First-principles data

Al2Se3S2 (Cm, monoclinic) | r2SCAN+D3(BJ) | Al-site bond length averaged over the 4 nearest neighbours 2.355 Å
Al2ZnAg2S5 (Cm, monoclinic) | r2SCAN | Al-site bond length averaged over the 4 nearest neighbours 2.269 Å
AlAgMgTe3 (Cm, monoclinic) | HSE06 | Al-site bond length averaged over the 4 nearest neighbours 2.648 Å
GaAl4P3As2 (Cm, monoclinic) | PBEsol | Al-site bond length averaged over the 4 nearest neighbours 2.398 Å
Al2HgCu2S5 (Cm, monoclinic) | r2SCAN | Al-site bond length averaged over the 4 nearest neighbours 2.277 Å
Al4AsP3S8Se8 (C2, monoclinic) | r2SCAN | Al-site bond length averaged over the 4 nearest neighbours 2.338 Å
Al2SSeTe (Cm, monoclinic) | HSE06 | Al-site bond length averaged over the 4 nearest neighbours 2.440 Å
Al5P3As2 (C2, monoclinic) | r2SCAN | Al-site bond length averaged over the 4 nearest neighbours 2.405 Å